First-principles data

[r2SCAN+rVV10] Cl-Si(100) surface (2×1, 1 Cl on each dimer atom), etch step (*Si)2SnCl2 + Cl2(g) → (*Si)SnCl3 + *SiCl (Cl2 breaking the Sn-Si back bond; once the site has reacted with 1 Cl2; Sn in place of the reacting Si atom), supercell cross-section 1.18 nm² (remark: includes the strain of a crowded layer): zero-point energy correction to the adsorption energy prior to reaction = 0.02 eV
[PBEsol on HSE06 geometries] zircon-type ZrSiO4, H(i)–Al(Si), charge +1, spin 1/2, about C1 symmetry, nucleus: Al with 4 O at 1.68 to 1.81 Å, part of the defect, 1.81 Å from the atom with the most spin (remark: the isotropic part lacks core polarization): isotropic ²⁷Al HFCC = -15.0 MHz, axial part b of the aluminum-27 hyperfine interaction (A∥ = A_iso + 2b) = 0.88 MHz
[HSE06 (relaxed in HSE06)] hydrogen interstitial (H_i) in a-In-Ga-Sn-O with In:Ga:Sn = 4:1:1, 155-atom cell, configuration 6 (remark: a learned potential made the glass; the activation energy is too high, to judge by measurements on In-Ga-Zn oxides): macroscopic migration barrier, highest saddle on the easiest long-range path minus deepest-site energy, q = +1 = 1.54 eV
[r2SCAN meta-GGA] Ti interstitial in hydrogenated amorphous silicon carbonitride (a-SiCN:H, 21 at.% H), averaged over cells with only the lowest-energy site of each counted (remark: not checked against measurements; the glass is a bond-switching model; the guest binds to a flaw of the glass in some cells): (2+/0) level relative to the valence band maximum = 0.80 eV
[r2SCAN ΔSCF on r2SCAN+rVV10 geometries] hydroxylated anatase TiO2(001) surface (4.7 terminal OH/nm²), Ti atom (in C3H8O2Ti; bonded to 2 O, and to 2 O of the surface) of the adsorbed product of the step (O)2Ti(OiPr)2* + H2O → (O)2Ti(OH)(OiPr)* + iPrOH (earlier: Ti(OiPr)4 binds at O-H and loses OiPr as iPrOH, then the grafted group loses OiPr as iPrOH to another O-H), adsorbed at a surface density of 0.78 × 10¹⁴ per cm² (remark: not checked against measurements; the real surface's full reconstruction is left out; the product may have lower forms; less sure for a transition metal in a compound): core-level Ti 2p3/2 binding-energy shift (relative to Ti bonded to 4 O in gaseous Ti(OiPr)4) = 0.48 eV, initial-state part of the Ti 2p3/2 shift (relative to Ti bonded to 4 O in gaseous Ti(OiPr)4) = 1.38 eV, final-state (screening) part of the Ti 2p3/2 shift (relative to Ti bonded to 4 O in gaseous Ti(OiPr)4) = -0.90 eV
[PBEsol + harmonic transition-state theory on rescaled r2SCAN geometries and vibrations] trimolybdenum silicide (Mo3Si) (Pm-3n), migration of the Ar interstitial, p(Ar) = 1 bar, dilute-solution approximation, compound formation neglected (remark: not checked against measurements; the small cell strains the interstitial, raising its energy): log₁₀[Φ/(atoms m⁻¹ s⁻¹)] at 100 °C = -167.3, log₁₀[Φ/(atoms m⁻¹ s⁻¹)] at 400 °C = -86.1, log₁₀[Φ/(atoms m⁻¹ s⁻¹)] at 800 °C = -48.4
[HSE06 ΔSCF] amorphous ZrO2 on an amorphous Al2O3 substrate, O atom (bonded to 3 Al at 1.73 to 1.82 Å; 4.3 Å from the defect's centre; 3.0 Å into the amorphous Al2O3 from the interface) at an O vacancy (charge +1; spin moment 1 μB; 0.5 Å into the amorphous Al2O3 from the interface) in a stack (remark: atoms' shifts narrowly missed their lab check; one small model of the interface; the mean of any spin-split line): XPS binding-energy shift of O 1s from the same atom's defect-free value = 0.00 eV
[r2SCAN meta-GGA] alpha-Al2O3 (R-3c), Mg on Al's site next to interstitial Cu, charge 0: net Bader charge of one oxygen atom located 4.6 Å from the centre of the defect = -1.68 e
[r2SCAN on r2SCAN+rVV10 geometries] free-standing (101) slab of tetragonal (P42/nmc) ZrO2 with 6 cation layers, indexed on a 3.6 × 3.6 × 5.2 Å cell, with 2 H2O taken up on each face, doped with 2 N for O and 1 O vacancy per 45 Å² cell, dopants in the middle layers (remark: not checked against measurements; sensitive to the arrangement of H): absolute change on doping in the vacuum-level difference between the two faces = 0.17 eV
[r2SCAN+rVV10] amorphous SiOCN with 11% H (modelled as Si40O40N18C10H14), reaction Si-N + CH3OH → Si-OCH3 + H-N of one molecule with one Si-N bond, at one 1.75 Å bond picked for a low product, with the attacked Si bonded to 2 O and 2 N, and the leaving N to 3 Si at angles of 125° and 126° to the bond, in the product (remark: the glass is a bond-switching model): Bader effective charge of the Si being attacked = 3.21 e, partial charge (Bader) on the leaving N = -2.01 e, Bader charge of the oxygen from the molecule = -1.38 e, transferred-H Bader charge = 0.47 e
[RPBE] a single In adatom on bare WC(0001), ending in W (remark: the same calculation in r2SCAN+rVV10 missed its lab check on metal adatoms): energy change on adsorbing an isolated atom on the surface (negative if bound) = -2.294 eV
[HSE06 on r2SCAN+rVV10 geometries] wurtzite AlN co-doped with Mg (4.17% of cation sites) and Ge (4.17% of cation sites), zero pressure, single Al44Mg2Ge2N48 SQS realization, uniform (no nucleation or domain walls) switching through the layered hexagonal structure (remark: not checked against measurements): ferroelectric switching energy barrier = 231.9 meV per formula unit
[r2SCAN meta-GGA] zirconium disilicide (ZrSi2) (Cmcm), Co diffusion by exchange with a vacancy, Si-site substitution with a V_Si partner, c < a < b setting, rich conditions bounded by elemental references or zero vacancy formation energy, other phases neglected (remark: this method missed its lab check; diffusion in real samples may be far faster): diffusion activation energy at the equilibrium vacancy concentration under Zr-rich conditions = 1.08 eV, diffusion activation energy at the equilibrium vacancy concentration under Si-rich conditions = 1.87 eV
[G0W0@ωB97X-D3(BJ)//ωB97X-D3(BJ)] gaseous RhCp(NCMe), name: (acetonitrile)(cyclopentadienyl)rhodium (remark: not checked against measurements): vertical ionization energy from occupied level 7 (counted from the HOMO, degenerate levels as one) = 11.9 eV, vertical ionization energy from occupied level 8 (counted from the HOMO, degenerate levels as one) = 13.1 eV, vertical ionization energy from occupied level 9 (counted from the HOMO, degenerate levels as one) = 13.5 eV, vertical ionization energy from occupied level 10 (counted from the HOMO, degenerate levels as one) = 14.0 eV, vertical ionization energy from occupied level 11 (counted from the HOMO, degenerate levels as one) = 14.1 eV, vertical ionization energy from occupied level 12 (counted from the HOMO, degenerate levels as one) = 14.5 eV
[r2SCAN meta-GGA] a-In–Ga–Zn–O with cation ratio In:Ga:Zn = 1:1:2, O atom (bonded to 2 In and 2 Zn; 2.89 Å from the defect) at an O vacancy holding two H (charge +2; as one H on metal and a hydroxyl; the missing O was bonded to 2 In and 2 Zn; nearest metals Zn at 1.9 Å, In at 2.2 Å, In at 2.5 Å, Zn at 2.6 Å and Ga at 3.3 Å) (remark: not checked against measurements; a learned potential made the glass; without the cell's charged background, about 0.2 eV higher per unit of positive charge; with the core hole its sign may differ): O 1s BE shift (initial state only) vs. mean O BE of the defect-free film = 0.40 eV, initial-state O 1s core-level binding energy shift relative to the same atom in the defect-free structure = 0.35 eV
[rev-vdW-DF2] inward diffusion of H at the Mo(100) surface, 1.3 H atoms/nm², from its most stable site on the surface to that up to 2.15 Å deep (remark: this method missed its lab check; rough, as the saddle is mainly a motion of other atoms): ZPE correction to Ea = -0.02 eV, pre-exponential factor k0 of the rate coefficient at 300 °C = 7.6e+12 s⁻¹
[HSE06 on r2SCAN geometries] a-In-Zn-O (cation ratio In:Zn = 5:1), O atom (bonded to 4 In; 2.94 Å from the defect) at interstitial H (charge +1; as a hydroxyl; nearest metals Zn at 2.5 Å, In at 2.6 Å, In at 2.7 Å, In at 2.9 Å and In at 3.1 Å) (remark: such values missed their lab check; a learned potential made the glass; the sign means little, as η is near 1): ¹⁷O quadrupolar coupling constant C_Q = 3.33 MHz
[r2SCAN meta-GGA] a-In–Ga–Zn–O with cation ratio In:Ga:Zn = 1:1:4, O atom (bonded to 4 Zn; 3.18 Å from the defect) at an O vacancy holding one H (charge +1; as H on metal; the missing O was bonded to 1 Ga and 2 Zn; nearest metals Ga at 1.8 Å, Zn at 2.1 Å, Zn at 2.8 Å, Zn at 3.2 Å and Zn at 3.3 Å) (remark: such values missed their lab check; a learned potential made the glass): ¹⁷O quadrupolar coupling constant C_Q = 1.83 MHz, electric field gradient asymmetry parameter = 0.84
[r2SCAN+rVV10] shorted FeCAP made of (001)-oriented Pca21 ZrO2 and (111)-oriented, nitrogen-terminated TiN electrodes, d = 8 cation planes, B1-phase TiN strained to be commensurate with the film, one domain, abrupt junctions, P referred to the cubic fluorite parent phase (remark: not checked against measurements; an electrode reconstructed): Pz(mid-film structure) − Pz(cubic fluorite) at zero field = 71.7 μC/cm², dielectric displacement at the film centre = 76.1 μC/cm², out-of-plane strain εzz in the middle of the film (vs. bulk at the same in-plane lattice constants) = -0.9 %
[r2SCAN+rVV10] clean Si(001)-2×1, with its top two layers of Ge, neutral Te atom on Si's site, 2.36 nm² cell (remark: includes a rearrangement of the surface): average Te–host bond length, third atomic layer, beneath a dimer row = 2.76 Å
[r2SCAN+rVV10] α-cristobalite SiO2(101) with a surface chlorine density of 4.9 nm⁻², etch step (*O)2SiCl2 + HCl(g) + H2O(g) → (*O)SiCl3 + *OH + H2O(g) (HCl breaking the Si-O back bond, with H2O as the proton's relay; once the site has reacted with 1 HCl), supercell cross-section 1.63 nm² (remark: so low a frequency is only rough): TS imaginary frequency (lower bound) = 94 cm⁻¹
[RPBE//rev-vdW-DF2] reaction Ti(CH3)Cp2* → TiCp2* + CH3* on Si-terminated TiSi(210) (axes b < c < a) (remark: the surface itself rearranges; only an estimate, as no saddle converged): intrinsic activation energy of the surface step, from the adsorbed reactant = 1.20 eV
[TASK] interstitial hydrogen close to the interface between HfO2 and GaAs(110), 0.0 Å into the GaAs from interface 2, the lower (110) face of GaAs against HfO2, bonded to 1 H at charge +1, bonded to 1 Hf at charge -1 (remark: one site in one model; the defect moves or rebonds away from this site; the same calculation in HSE06 missed its lab check): ε(+1/-1) − E_VBM, GaAs = 0.80 eV
[r2SCAN on r2SCAN+rVV10 geometries] non-crystalline HfSiO4, reaction Si-O + NH3 → Si-NH2 + H-O of one molecule with one Si-O bond, 3-bond average, typical sites (remark: barely checked against measurements; a learned potential made the glass; probably about 0.2 eV too low, to judge by coupled cluster on molecules; the search is unsure in glasses with a metal; at some sites the attacked bond doesn't fully break; the search may have missed a lower form; at some sites a higher saddle may lie on the way): transition-state energy relative to the gas-phase molecule and pristine glass = 1.81 eV
[r2SCAN meta-GGA] a-In-Ga-O (cation ratio In:Ga = 1:5), O atom (bonded to 3 Ga; 3.16 Å from the defect) (the higher in coupling of 2 such) at interstitial H (charge -1; as a hydroxyl; nearest metals Ga at 2.3 Å, Ga at 2.8 Å, Ga at 2.8 Å, Ga at 2.8 Å and Ga at 3.2 Å) (remark: such values missed their lab check; a learned potential made the glass; the structure isn't a minimum in HSE06; metals trap two of the electrons, and in HSE06 such forms are almost never as stable as charge +1): ¹⁷O quadrupolar coupling constant C_Q = 5.39 MHz, electric field gradient asymmetry parameter = 0.23
[r2SCAN meta-GGA] a-Ga-Zn-O (cation ratio Ga:Zn = 2:1), O atom (neighbours Ga at 1.83 Å (which has 4 O), Ga at 1.84 Å (4 O), Zn at 1.94 Å (4 O); 2.24 Å from the defect) at an O vacancy holding one H (charge +1; as H on metal; the missing O was bonded to 2 Ga and 1 Zn; nearest metals Ga at 1.6 Å, Zn at 2.4 Å, Ga at 2.4 Å, Ga at 3.1 Å and Ga at 3.1 Å) (remark: such values missed their lab check; a learned potential made the glass): ¹⁷O quadrupolar coupling constant C_Q = 5.81 MHz, electric field gradient asymmetry parameter = 0.46
[PBEsol on HSE06 geometries] 4H-silicon carbide (P63mc), vanadium replacing Si next to Sc replacing Si, 4H polytype, charge -1, spin 1/2, on the quasi-cubic site of Si and the quasi-cubic site of Si, about C1 symmetry, nucleus: Si with 4 C at 1.86 to 1.89 Å, 3.07 Å from the atom with the most spin, mean of 2 alike (remark: the isotropic part lacks core polarization): ²⁹Si Fermi contact term = -34.6 MHz, anisotropic ²⁹Si hyperfine constant b (A∥ = a + 2b) = -1.70 MHz
[BEEF-vdW on rev-vdW-DF2 geometries] bare tetragonal SrTiO3(001), TiO2-ended, ordered monolayer of the sulfonic acid C4H10O3S (R-SO3H → RSO3* + H*, R = butyl, H* on a surface anion), 3.3 molecules per nm², 1 per cell (remark: not checked against measurements): ΔE_rxn per molecule (vs uncoated surface + gas, negative if favourable) = -2.59 eV
[r2SCAN meta-GGA] GB diffusion of Al in the Σ5 (310)[001] symmetric tilt GB of fcc Rh (remark: this method missed its lab check; may depend on the cell's width): [001] diffusion activation energy, migration plus any defect formation = 2.14 eV, change in diffusion activation energy from bulk to boundary (direction of lowest activation energy) = -1.33 eV, Qgb,min − Q_bulk + E_seg = -1.47 eV
[PBEsol on HSE06 geometries] hexagonal La2O3 (P-3m1), Al on La's site next to Ge on La's site, charge 0, spin 1/2, about C1 symmetry, nucleus: Al with 4 O at 1.77 to 1.86 Å, part of the defect, 3.21 Å from the atom with the most spin (remark: this charge is never the stable one): e²qQ/h of ²⁷Al = 10.5 MHz, Voronoi atomic spin population ρ = 0.005 electrons
[binary-encounter-Bethe (BEB) theory on G0W0 levels//ωB97X-D3(BJ)] gaseous MoF2Cl2, name: dichlorodifluoromolybdenum (remark: not checked against measurements): 10 eV total electron ionisation (EI) cross-section = 0.0348 Å², 12 eV total electron ionisation (EI) cross-section = 0.232 Å², 15 eV total electron ionisation (EI) cross-section = 1.32 Å², 20 eV total electron ionisation (EI) cross-section = 4.21 Å², 30 eV total electron ionisation (EI) cross-section = 8.43 Å², 50 eV total electron ionisation (EI) cross-section = 12.1 Å²
[PBE0-D3(BJ)//ωB97X-D3(BJ)] the gas-phase ligand exchange Hf(C2H5)Cl3 + Zn(C2H5)2 → Hf(C2H5)2Cl2 + Zn(C2H5)Cl (remark: not checked against measurements; the saddle lies below the separated products; a lower saddle may exist; part of the path wasn't followed, so the barrier may be higher): H(TS) − ΣH(isolated reactants) at 298 K for the singlet path = -3.2 kJ/mol